compound; symmetry; system; functional; remark; result
hafnium tantalum titanium selenide HfTaTi2Se8; C2/m, No. 12; two-dimensional structure, layer count 1; HSE06+D3(BJ); -; calculated energy gap 0.0 eV
magnesium telluride MgTe; R-3m, No. 166; two-dimensional structure, 2-layer slab; TASK; -; electron affinity 2.0 eV
ordered Ga0.6Al0.4As; I-4m2, No. 119; (100)-oriented surface, 6.0 Å thick film; r2SCAN meta-GGA; -; "mean NN distance 2.439 Å; slab thickness between the outermost nuclei 4.488 Å; minimum atomic pair distance r_min 2.415 Å"
AgCuHgSnS4; I-4, No. 82; Mn_Cu, 1-in-8 replacement; r2SCAN meta-GGA; -; "cell parameter a 5.767 Å; lattice constant c 11.15 Å; doped-site bond distance d_avg, averaged over the 4 nearest neighbours 2.403 Å; volumetric strain based on volume per atom 1.071 %"
cation-ordered orthorhombic ZnTiN2; -; -; PET-OMAD-S (machine-learned potential); -; formation energy -1.0 eV per atom
CaTi2In4; I4/mmm; -; HSE06 hybrid DFT; -; mean atomic volume 22 Å3/atom
intermetallic TaIrNiZn; I-4m2, No. 119; (100)-oriented surface, 5.8 Å thick film; HSE06 hybrid DFT; -; calculated energy gap 0.0 eV
tetragonal double perovskite Sr2ZnWO6; -; (100)-oriented surface, 8.3 Å thick film; r²SCAN+D3(BJ)-ATM; -; electron affinity 3.1 eV
intermetallic Zr2MoRh; Fm-3m, No. 225; Mo_Zr^0, 32 atoms per supercell, pure elements as reference; r²SCAN-L; -; ΔE_f 0.6 eV
hafnium zirconium cobalt silicide HfZrCoSi2; C2/m, No. 12; -; r2SCAN meta-GGA; -; "cell parameter a 9.858 Å; b-axis lattice constant 3.852 Å; lattice constant c 9.374 Å"
Ta5VCN5; P3m1; Sn substituting for V, 1 in 4; r2SCAN meta-GGA; -; "cell parameter a 2.947 Å; lattice constant c 17.11 Å; doped-site bond distance d_avg, averaged over the 6 nearest neighbours 2.265 Å; volumetric strain based on volume per atom 1.690 %"
HgCoC4N4Se4; P1, No. 1; O_N, 1-in-8 replacement; r²SCAN+rVV10; -; "total spin moment m_s of the cell 5 Bohr magnetons; largest local spin magnetic moment μ_spin 2.467 Bohr magnetons"
cobalt nickel platinum silicide Co2NiPt3Si6; Pm, No. 6; -; r2SCAN meta-GGA; -; mean atomic volume 13 Å3/atom
tantalum aluminum sulfide Ta4AlS8; F-43m, No. 216; Br_S (3-fold site), 12.5% Br doping; GGA-PBEsol; -; N(E) within ~0.4 eV of E_F 0.241 states/eV per atom
TiCr2AlC2; P63/mmc; Si substituting for C, 1 in 16; GGA-PBEsol; -; "N(E) within ~0.4 eV of E_F 0.671 states/eV per atom; degree of spin polarisation around E_F 9.97 %; total spin moment m_s of the cell 8.236 Bohr magnetons; largest local spin magnetic moment μ_spin 0.813 Bohr magnetons"
CuSiO3; Pmma, No. 51; Sc_Cu, 25% Sc doping; mBEEF; "not the ground state; doubtful: the moment doesn't fit the electron count, so bands are partly filled on this k-mesh"; "total spin moment m_s of the cell 1.278 Bohr magnetons; largest local spin magnetic moment μ_spin 0.679 Bohr magnetons"